Computed values

organosilicate glass (SiCOH) with one methyl group to each Si (modelled as Si22C22O33H66), one HCl molecule, at one cell's bottleneck, centred 1.94 Å from the nearest atom of the undisturbed glass, closest contact H to O 1.60 Å, at the transition state by r2SCAN+rVV10 (remark: the glass is a bond-switching model; a lower path may be missing) => harmonic wavenumber of the guest with the glass held still (highest mode) 2370 cm-1, harmonic wavenumber of the guest with the glass held still (2nd highest mode) 760 cm-1, harmonic wavenumber of the guest with the glass held still (3rd highest mode) 520 cm-1, harmonic wavenumber of the guest with the glass held still (4th highest mode) 210 cm-1, harmonic wavenumber of the guest with the glass held still (5th highest mode) 100 cm-1
amorphous Al2O3, one H2O molecule, at one cell's lowest site, centred 1.75 Å from the nearest atom of the undisturbed glass, closest contact H to O 1.36 Å, at rest by r2SCAN+rVV10 (remark: a learned potential made the glass; bonds of the glass change; for the intact gas, which may also react with the glass) => harmonic wavenumber of the guest with the glass held still (highest mode) 2410 cm-1, harmonic wavenumber of the guest with the glass held still (2nd highest mode) 1970 cm-1, harmonic wavenumber of the guest with the glass held still (3rd highest mode) 1620 cm-1, harmonic wavenumber of the guest with the glass held still (4th highest mode) 1300 cm-1, harmonic wavenumber of the guest with the glass held still (5th highest mode) 1110 cm-1, harmonic wavenumber of the guest with the glass held still (6th highest mode) 1020 cm-1
borosilicate glass with four B to 15 Si (modelled as Si30B8O72), one Ar atom, at one cell's lowest site, centred 3.02 Å from the nearest atom of the undisturbed glass, closest contact Ar to O 3.20 Å, at rest by r2SCAN+rVV10 (remark: the glass is a bond-switching model) => harmonic wavenumber of the guest with the glass held still (highest mode) 80 cm-1, harmonic wavenumber of the guest with the glass held still (2nd highest mode) 60 cm-1, harmonic wavenumber of the guest with the glass held still (3rd highest mode) 50 cm-1
BPSG (Si28B6P4O75 model, Si:B:P = 14:3:2), one Kr atom, static geometry at the minimum-energy site of one simulation cell, centre 2.9 Å from the closest atom of the guest-free glass, closest contact Kr···O = 3.12 Å by r2SCAN+rVV10 (remark: the glass is a bond-switching model) => harmonic wavenumber of the guest with the glass held still (highest mode) 80 cm-1, harmonic wavenumber of the guest with the glass held still (2nd highest mode) 70 cm-1, harmonic wavenumber of the guest with the glass held still (3rd highest mode) 50 cm-1
methylated silica glass (SiCOH) with three Si atoms per methyl group (simulation cell Si30C10O55H30), one HF molecule, TS geometry at one supercell's bottleneck, centred 1.83 Å from the nearest atom of the empty host, with a closest F–H contact of 2.10 Å by r2SCAN+rVV10 (remark: the glass is a bond-switching model; the gas only turns or shifts at the saddle; a lower path may be missing) => harmonic wavenumber of the guest with the glass held still (highest mode) 3980 cm-1, harmonic wavenumber of the guest with the glass held still (2nd highest mode) 360 cm-1, harmonic wavenumber of the guest with the glass held still (3rd highest mode) 200 cm-1, harmonic wavenumber of the guest with the glass held still (4th highest mode) 130 cm-1, harmonic wavenumber of the guest with the glass held still (5th highest mode) 70 cm-1
porous organosilicate glass (SiCOH) with a CH3:Si ratio of 2:3 (Si27C18O45H54 model), one Cl2 molecule, TS geometry at one supercell's bottleneck, centred 3.03 Å from the nearest atom of the empty host, with a closest Cl–H contact of 2.64 Å by r2SCAN+rVV10 (remark: the glass is a bond-switching model; for the intact gas, which may also react with the glass; a lower path may be missing) => harmonic wavenumber of the guest with the glass held still (highest mode) 540 cm-1, harmonic wavenumber of the guest with the glass held still (2nd highest mode) 60 cm-1, harmonic wavenumber of the guest with the glass held still (3rd highest mode) 50 cm-1, harmonic wavenumber of the guest with the glass held still (4th highest mode) 40 cm-1, harmonic wavenumber of the guest with the glass held still (5th highest mode) 40 cm-1
H-free amorphous silicon oxycarbide with 9 at.% C (Si42C10O64 model), one CO2 molecule, at rest in the deepest energy well of a single cell, centered 2.97 Å from the closest atom of the undisturbed matrix, with a closest O–O contact of 2.96 Å by r2SCAN+rVV10 (remark: the glass is a bond-switching model; for the intact gas, which may also react with the glass) => harmonic wavenumber of the guest with the glass held still (highest mode) 2410 cm-1, harmonic wavenumber of the guest with the glass held still (2nd highest mode) 1350 cm-1, harmonic wavenumber of the guest with the glass held still (3rd highest mode) 640 cm-1, harmonic wavenumber of the guest with the glass held still (4th highest mode) 640 cm-1, harmonic wavenumber of the guest with the glass held still (5th highest mode) 120 cm-1, harmonic wavenumber of the guest with the glass held still (6th highest mode) 90 cm-1
Si4O5N2 (amorphous), one CH4 molecule, transition state, bottleneck of one cell, ring atoms: 6 Si, 3 N and 3 O, center to nearest atom of unperturbed glass: 1.97 Å, shortest contact: 1.89 Å for H–O by r2SCAN+rVV10 (remark: a learned potential made the glass) => harmonic wavenumber of the guest with the glass held still (highest mode) 3460 cm-1, harmonic wavenumber of the guest with the glass held still (2nd highest mode) 3380 cm-1, harmonic wavenumber of the guest with the glass held still (3rd highest mode) 3180 cm-1, harmonic wavenumber of the guest with the glass held still (4th highest mode) 3030 cm-1, harmonic wavenumber of the guest with the glass held still (5th highest mode) 1590 cm-1, harmonic wavenumber of the guest with the glass held still (6th highest mode) 1570 cm-1
Al2SiO5 (amorphous), one He atom, static geometry at the minimum-energy site of one simulation cell, centre 2.55 Å from the closest atom of the guest-free glass, closest contact He···O = 2.58 Å by r2SCAN+rVV10 (remark: a learned potential made the glass) => harmonic wavenumber of the guest with the glass held still (highest mode) 290 cm-1, harmonic wavenumber of the guest with the glass held still (2nd highest mode) 210 cm-1, harmonic wavenumber of the guest with the glass held still (3rd highest mode) 150 cm-1
a-C:H with a hydrogen content of 36 at.% (simulation cell C96H54), one Ne atom, at the barrier top, within the 21-membered carbon ring at a single cell's bottleneck, centred 1.44 Å from the nearest atom of the undeformed glass, tightest contact 1.91 Å from Ne to H by r2SCAN+rVV10 (remark: the glass is a bond-switching model) => harmonic wavenumber of the guest with the glass held still (highest mode) 300 cm-1, harmonic wavenumber of the guest with the glass held still (2nd highest mode) 140 cm-1
amorphous SiO2 of low density, one Cl2 molecule, at one cell's lowest site, centred 3.13 Å from the nearest atom of the undisturbed glass, closest contact Cl to O 3.14 Å, at rest by r2SCAN+rVV10 (remark: the glass is a bond-switching model) => harmonic wavenumber of the guest with the glass held still (highest mode) 540 cm-1, harmonic wavenumber of the guest with the glass held still (2nd highest mode) 100 cm-1, harmonic wavenumber of the guest with the glass held still (3rd highest mode) 70 cm-1, harmonic wavenumber of the guest with the glass held still (4th highest mode) 60 cm-1, harmonic wavenumber of the guest with the glass held still (5th highest mode) 50 cm-1, harmonic wavenumber of the guest with the glass held still (6th highest mode) 30 cm-1
AlN (amorphous), one He atom, static geometry at the minimum-energy site of one simulation cell, centre 2.09 Å from the closest atom of the guest-free glass, closest contact He···Al = 2.13 Å by r2SCAN+rVV10 (remark: a learned potential made the glass) => harmonic wavenumber of the guest with the glass held still (highest mode) 540 cm-1, harmonic wavenumber of the guest with the glass held still (2nd highest mode) 360 cm-1, harmonic wavenumber of the guest with the glass held still (3rd highest mode) 210 cm-1
HfSiO4 (amorphous), one triplet O2 molecule, at rest in the deepest energy well of a single cell, centered 2.68 Å from the closest atom of the undisturbed matrix, with a closest O–O contact of 2.68 Å by r2SCAN+rVV10 (remark: a learned potential made the glass; the search can miss sites where the gas takes an electron or reacts) => harmonic wavenumber of the guest with the glass held still (highest mode) 1630 cm-1, harmonic wavenumber of the guest with the glass held still (2nd highest mode) 190 cm-1, harmonic wavenumber of the guest with the glass held still (3rd highest mode) 170 cm-1, harmonic wavenumber of the guest with the glass held still (4th highest mode) 120 cm-1, harmonic wavenumber of the guest with the glass held still (5th highest mode) 90 cm-1, harmonic wavenumber of the guest with the glass held still (6th highest mode) 90 cm-1
amorphous SiBCN with 8% H (modelled as Si28B24N54C8H10), one Kr atom, at one cell's bottleneck, in a ring of 8 Si, 3 B and 11 N atoms, centred 1.94 Å from the nearest atom of the undisturbed glass, closest contact Kr to H 2.37 Å, at the transition state by r2SCAN+rVV10 (remark: the glass is a bond-switching model) => harmonic wavenumber of the guest with the glass held still (highest mode) 220 cm-1, harmonic wavenumber of the guest with the glass held still (2nd highest mode) 110 cm-1
fluorosilicate glass (SiOF) with 7% F (modelled as Si36F8O68), one Ne atom, at one cell's lowest site, centred 2.92 Å from the nearest atom of the undisturbed glass, closest contact Ne to O 2.94 Å, at rest by r2SCAN+rVV10 (remark: the glass is a bond-switching model) => harmonic wavenumber of the guest with the glass held still (highest mode) 90 cm-1, harmonic wavenumber of the guest with the glass held still (2nd highest mode) 60 cm-1, harmonic wavenumber of the guest with the glass held still (3rd highest mode) 40 cm-1
Ta2O5 (amorphous), one N2 molecule, saddle-point configuration at one amorphous cell's Ta5O5 ring bottleneck, nearest atom 1.86 Å from the center in the gas-free matrix, minimum penetrant–matrix distance N–O 2.59 Å by r2SCAN+rVV10 (remark: a learned potential made the glass) => harmonic wavenumber of the guest with the glass held still (highest mode) 2450 cm-1, harmonic wavenumber of the guest with the glass held still (2nd highest mode) 280 cm-1, harmonic wavenumber of the guest with the glass held still (3rd highest mode) 270 cm-1, harmonic wavenumber of the guest with the glass held still (4th highest mode) 220 cm-1, harmonic wavenumber of the guest with the glass held still (5th highest mode) 110 cm-1
TiO2 (amorphous), one Ne atom, static geometry at the minimum-energy site of one simulation cell, centre 2.58 Å from the closest atom of the guest-free glass, closest contact Ne···O = 2.65 Å by r2SCAN+rVV10 (remark: a learned potential made the glass) => harmonic wavenumber of the guest with the glass held still (highest mode) 160 cm-1, harmonic wavenumber of the guest with the glass held still (2nd highest mode) 150 cm-1, harmonic wavenumber of the guest with the glass held still (3rd highest mode) 50 cm-1
phosphosilicate glass with one P to eight Si (modelled as Si32P4O74), one Cl2 molecule, at one cell's bottleneck, centred 2.1 Å from the nearest atom of the undisturbed glass, closest contact Cl to O 2.73 Å, at the transition state by r2SCAN+rVV10 (remark: the glass is a bond-switching model; what the saddle joins is unconfirmed; the top is approximate, as no saddle converged) => harmonic wavenumber of the guest with the glass held still (highest mode) 540 cm-1, harmonic wavenumber of the guest with the glass held still (2nd highest mode) 220 cm-1, harmonic wavenumber of the guest with the glass held still (3rd highest mode) 190 cm-1, harmonic wavenumber of the guest with the glass held still (4th highest mode) 140 cm-1, harmonic wavenumber of the guest with the glass held still (5th highest mode) 80 cm-1
amorphous Ga2O3, one H2 molecule, at one cell's lowest site, centred 2.31 Å from the nearest atom of the undisturbed glass, closest contact H to O 2.18 Å, at rest by r2SCAN+rVV10 (remark: a learned potential made the glass; for the intact gas, which may also react with the glass; a lower site may be missing) => harmonic wavenumber of the guest with the glass held still (highest mode) 4350 cm-1, harmonic wavenumber of the guest with the glass held still (2nd highest mode) 670 cm-1, harmonic wavenumber of the guest with the glass held still (3rd highest mode) 560 cm-1, harmonic wavenumber of the guest with the glass held still (4th highest mode) 460 cm-1, harmonic wavenumber of the guest with the glass held still (5th highest mode) 360 cm-1, harmonic wavenumber of the guest with the glass held still (6th highest mode) 250 cm-1
hydrogenated amorphous silicon carbide (a-SiC:H, 42 at.% H, Si40C44H60 cell), one CO2 molecule, static geometry at the minimum-energy site of one simulation cell, centre 2.49 Å from the closest atom of the guest-free glass, closest contact O···H = 2.32 Å by r2SCAN+rVV10 (remark: the glass is a bond-switching model; for the intact gas, which may also react with the glass) => harmonic wavenumber of the guest with the glass held still (7th highest mode) 100 cm-1, harmonic wavenumber of the guest with the glass held still (8th highest mode) 80 cm-1, harmonic wavenumber of the guest with the glass held still (9th highest mode) 60 cm-1
ZrO2 (amorphous), one H2O molecule, static geometry at the minimum-energy site of one simulation cell, centre 2.34 Å from the closest atom of the guest-free glass, closest contact H···O = 1.57 Å by r2SCAN+rVV10 (remark: a learned potential made the glass; for the intact gas, which may also react with the glass) => harmonic wavenumber of the guest with the glass held still (7th highest mode) 430 cm-1, harmonic wavenumber of the guest with the glass held still (8th highest mode) 290 cm-1, harmonic wavenumber of the guest with the glass held still (9th highest mode) 220 cm-1
hydrogenated amorphous silicon carbonitride (SiCN:H) with 21% H (modelled as Si46N32C26H28), one H2O molecule, at one cell's bottleneck, in a ring of 4 Si, 3 C and 1 N atoms, centred 1.4 Å from the nearest atom of the undisturbed glass, closest contact H to C 1.51 Å, at the transition state by r2SCAN+rVV10 (remark: the glass is a bond-switching model; for the intact gas, which may also react with the glass; a lower path may be missing) => harmonic wavenumber of the guest with the glass held still (7th highest mode) 640 cm-1, harmonic wavenumber of the guest with the glass held still (8th highest mode) 580 cm-1
a-Si:H with 10 at.% H (H12Si108 model), one triplet O2 molecule, static geometry at the minimum-energy site of one simulation cell, centre 2.39 Å from the closest atom of the guest-free glass, closest contact O···H = 2.43 Å by r2SCAN+rVV10 (remark: a learned potential made the glass; the search can miss sites where the gas takes an electron or reacts; for the intact gas, which may also react with the glass) => harmonic wavenumber of the guest with the glass held still (highest mode) 1450 cm-1, harmonic wavenumber of the guest with the glass held still (2nd highest mode) 130 cm-1, harmonic wavenumber of the guest with the glass held still (3rd highest mode) 120 cm-1, harmonic wavenumber of the guest with the glass held still (4th highest mode) 90 cm-1, harmonic wavenumber of the guest with the glass held still (5th highest mode) 70 cm-1, harmonic wavenumber of the guest with the glass held still (6th highest mode) 50 cm-1
Y2O3 (amorphous), one H2O molecule, static geometry at the minimum-energy site of one simulation cell, centre 2.21 Å from the closest atom of the guest-free glass, closest contact H···O = 1.43 Å by r2SCAN+rVV10 (remark: a learned potential made the glass; for the intact gas, which may also react with the glass) => harmonic wavenumber of the guest with the glass held still (highest mode) 2730 cm-1, harmonic wavenumber of the guest with the glass held still (2nd highest mode) 1910 cm-1, harmonic wavenumber of the guest with the glass held still (3rd highest mode) 1690 cm-1, harmonic wavenumber of the guest with the glass held still (4th highest mode) 1100 cm-1, harmonic wavenumber of the guest with the glass held still (5th highest mode) 1080 cm-1, harmonic wavenumber of the guest with the glass held still (6th highest mode) 970 cm-1
amorphous sp²-bonded BN, one HF molecule, at one cell's lowest site, centred 2.47 Å from the nearest atom of the undisturbed glass, closest contact H to N 1.52 Å, at rest by r2SCAN+rVV10 (remark: the glass is a bond-switching model; for the intact gas, which may also react with the glass) => harmonic wavenumber of the guest with the glass held still (highest mode) 2590 cm-1, harmonic wavenumber of the guest with the glass held still (2nd highest mode) 1030 cm-1, harmonic wavenumber of the guest with the glass held still (3rd highest mode) 940 cm-1, harmonic wavenumber of the guest with the glass held still (4th highest mode) 320 cm-1, harmonic wavenumber of the guest with the glass held still (5th highest mode) 110 cm-1, harmonic wavenumber of the guest with the glass held still (6th highest mode) 80 cm-1
a-SiCN:H (39 at.% H, Si36N22C28H54), one CO2 molecule, static geometry at the minimum-energy site of one simulation cell, centre 2.84 Å from the closest atom of the guest-free glass, closest contact O···H = 2.66 Å by r2SCAN+rVV10 (remark: the glass is a bond-switching model; for the intact gas, which may also react with the glass) => harmonic wavenumber of the guest with the glass held still (7th highest mode) 50 cm-1
amorphous Al3O3N, one H2 molecule, at one cell's bottleneck, in a ring of 5 Al, 1 N and 4 O atoms, centred 1.87 Å from the nearest atom of the undisturbed glass, closest contact H to O 2.02 Å, at the transition state by r2SCAN+rVV10 (remark: a learned potential made the glass; bonds of the glass change; for the intact gas, which may also react with the glass) => harmonic wavenumber of the guest with the glass held still (highest mode) 4420 cm-1, harmonic wavenumber of the guest with the glass held still (2nd highest mode) 1000 cm-1, harmonic wavenumber of the guest with the glass held still (3rd highest mode) 770 cm-1, harmonic wavenumber of the guest with the glass held still (4th highest mode) 550 cm-1, harmonic wavenumber of the guest with the glass held still (5th highest mode) 440 cm-1
amorphous SiOₓ with x = 1.75 (modelled as Si40O70), one Ar atom, at one cell's lowest site, centred 3.44 Å from the nearest atom of the undisturbed glass, closest contact Ar to O 3.44 Å, at rest by r2SCAN+rVV10 (remark: the glass is a bond-switching model) => harmonic wavenumber of the guest with the glass held still (highest mode) 50 cm-1, harmonic wavenumber of the guest with the glass held still (2nd highest mode) 40 cm-1, harmonic wavenumber of the guest with the glass held still (3rd highest mode) 20 cm-1
HfO2 (amorphous), one N2 molecule, static geometry at the minimum-energy site of one simulation cell, centre 1.79 Å from the closest atom of the guest-free glass, closest contact N···O = 2.26 Å by r2SCAN+rVV10 (remark: a learned potential made the glass; bonds of the glass change; for the intact gas, which may also react with the glass) => harmonic wavenumber of the guest with the glass held still (highest mode) 2450 cm-1, harmonic wavenumber of the guest with the glass held still (2nd highest mode) 390 cm-1, harmonic wavenumber of the guest with the glass held still (3rd highest mode) 360 cm-1, harmonic wavenumber of the guest with the glass held still (4th highest mode) 350 cm-1, harmonic wavenumber of the guest with the glass held still (5th highest mode) 260 cm-1, harmonic wavenumber of the guest with the glass held still (6th highest mode) 240 cm-1
Si2N2O (amorphous), one H2O molecule, transition state, bottleneck of one cell, ring atoms: 7 Si, 6 N and 1 O, center to nearest atom of unperturbed glass: 0.96 Å, shortest contact: 1.38 Å for H–O by r2SCAN+rVV10 (remark: a learned potential made the glass; for the intact gas, which may also react with the glass) => harmonic wavenumber of the guest with the glass held still (7th highest mode) 620 cm-1, harmonic wavenumber of the guest with the glass held still (8th highest mode) 390 cm-1
amorphous SiOCN with 11% H (modelled as Si40O40N18C10H14), one CH4 molecule, at one cell's lowest site, centred 2.76 Å from the nearest atom of the undisturbed glass, closest contact H to H 2.24 Å, at rest by r2SCAN+rVV10 (remark: the glass is a bond-switching model) => harmonic wavenumber of the guest with the glass held still (highest mode) 3130 cm-1, harmonic wavenumber of the guest with the glass held still (2nd highest mode) 3120 cm-1, harmonic wavenumber of the guest with the glass held still (3rd highest mode) 3110 cm-1, harmonic wavenumber of the guest with the glass held still (4th highest mode) 3000 cm-1, harmonic wavenumber of the guest with the glass held still (5th highest mode) 1550 cm-1, harmonic wavenumber of the guest with the glass held still (6th highest mode) 1540 cm-1
Si3N4 (amorphous), one Kr atom, static geometry at the minimum-energy site of one simulation cell, centre 2.53 Å from the closest atom of the guest-free glass, closest contact Kr···N = 2.70 Å by r2SCAN+rVV10 (remark: a learned potential made the glass) => harmonic wavenumber of the guest with the glass held still (highest mode) 190 cm-1, harmonic wavenumber of the guest with the glass held still (2nd highest mode) 170 cm-1, harmonic wavenumber of the guest with the glass held still (3rd highest mode) 110 cm-1